1. Cs2Pt3Se4 (space group No. 69): PBEsol volume 28 Å³/atom
2. marcasite-type CrSb2, (001) surface, slab thickness = 7.8 Å: r2SCAN (remark: not the ground state) magnetic moment 1.1 μB/atom